| compound | symmetry | theory | result |
|---|---|---|---|
| orthorhombic BaSrZr₂O₆ | Amm2 | optB86b-vdW | calculated electronic band gap 3.32 eV |
| rhombohedral Sn₂Si₂CGe₃ | R3m | PET-MAD-S 1.6 (machine-learned potential) | formation enthalpy 0.26 eV per atom |